CaGdO2 [R-3m, #166], S interstitial defect
functional: DFT-r2SCAN
Δμ_tot of the cell upon incorporation of a single S atom: 0.06 Bohr magnetons

CsCeS2 [R-3m, #166], (0001) face
functional: DFT-r2SCAN
remark: may be polar
γ_surf: 0.8 J/m2

NaY(SO4)2 [C2/m], (10-1) surface
functional: band alignment in G0W0 (on r²SCAN's bands)
remark: about 1.5 eV less on a face of like energy
G0W0 ionization potential of the most stable surface: 10.07 eV
electron affinity χ at the G_0W_0 level: 1.04 eV

HgZn3Te4 [Pmn21]
functional: DFT-r2SCAN
ρ: 6.26 g/cm^3
energy relative to competing phases: 10 meV atom⁻¹
cohesive energy (E_coh): 2.21 eV per atom